Formula, Space group, Case, Method, Remark, Result
CoBi2O6, "P-31m, no. 162", uniaxial strain ε = +0.8% along [0001], SevenNet-l3i5 (machine-learned potential), -, energy relative to the unstrained structure 0.198 meV atom⁻¹; stress along the uniaxial loading direction (positive for tension) 0.587 GPa
Bi2Se2IBr, "Pm, no. 6", uniaxial strain ε = +2.4% along [001], LDA, -, energy relative to the unstrained structure 1.748 meV atom⁻¹; stress along the uniaxial loading direction (positive for tension) 0.752 GPa
Cd2Zn3Se3Te2, "R3m, no. 160", under biaxial strain of +1% in the (11-20) plane, r²SCAN, -, energy relative to the unstrained structure 1.603 meV atom⁻¹; average of the two in-plane principal stresses (tension taken as positive) 0.930 GPa
Si3Se4, "Pbam, no. 55", uniaxial strain ε = +1.6% along [010], vdW-DF3-opt1, -, energy relative to the unstrained structure 0.190 meV atom⁻¹; stress along the uniaxial loading direction (positive for tension) 0.556 GPa
4H-Ag, P63/mmc, -2.4% uniaxial strain along [11-20], r²SCAN, doubtful, energy relative to the unstrained structure 3.544 meV atom⁻¹
TiAg3, "P63/mmc, no. 194", under biaxial strain of +2% in the (0001) plane, EAM (force field), -, energy relative to the unstrained structure 7.498 meV atom⁻¹; average of the two in-plane principal stresses (tension taken as positive) 3.198 GPa
CsK2Rb2F5, C2/m, -3% uniaxial strain along [001], PET-OMat-S (machine-learned potential), -, energy relative to the unstrained structure 1.910 meV atom⁻¹; stress along the uniaxial loading direction (positive for tension) -0.837 GPa
Hg3SSe2, "P3m1, no. 156", "uniaxial strain ∥ [11-20]: -2.4%, transverse dimensions constant", GGA-PBEsol, -, energy relative to the unstrained structure 3.616 meV atom⁻¹; stress along the uniaxial loading direction (positive for tension) -1.777 GPa
KAgC2, P4/mmm, -1.5% biaxial strain in the (110) plane, PET-OMat-S (machine-learned potential), -, energy relative to the unstrained structure 5.665 meV atom⁻¹; average of the two in-plane principal stresses (tension taken as positive) -2.551 GPa
TeSe2, C2/m, +1% uniaxial strain along [001], r²SCAN+D4, -, energy relative to the unstrained structure 0.345 meV atom⁻¹; stress along the uniaxial loading direction (positive for tension) 0.351 GPa
BiSbTe5, Cm, -3% uniaxial strain along [010], LDA, -, energy relative to the unstrained structure 4.459 meV atom⁻¹; stress along the uniaxial loading direction (positive for tension) -1.404 GPa
LiBiOSe, "P4/nmm, no. 129", under biaxial strain of -2.25% in the (001) plane, AM05+SOC, -, energy relative to the unstrained structure 8.669 meV atom⁻¹; average of the two in-plane principal stresses (tension taken as positive) -3.559 GPa
Mg3BN3, P4/mmm, +1.2% uniaxial strain along [001], GGA-PBEsol, -, energy relative to the unstrained structure 1.141 meV atom⁻¹; stress along the uniaxial loading direction (positive for tension) 2.980 GPa
Hf3Ge3N8, "R-3m, no. 166", under biaxial strain of +3% in the (11-20) plane, GGA-PBEsol, -, energy relative to the unstrained structure 24.43 meV atom⁻¹; average of the two in-plane principal stresses (tension taken as positive) 10.97 GPa
In2GaAlP4, "Pm, no. 6", uniaxial strain ε = -1% along [010], PET-OMAD-S (machine-learned potential), -, energy relative to the unstrained structure 0.671 meV atom⁻¹; stress along the uniaxial loading direction (positive for tension) -0.935 GPa
In4GaAs5, Imm2, -3% uniaxial strain along [100], PET-OMAD-S (machine-learned potential), -, energy relative to the unstrained structure 5.640 meV atom⁻¹; stress along the uniaxial loading direction (positive for tension) -2.245 GPa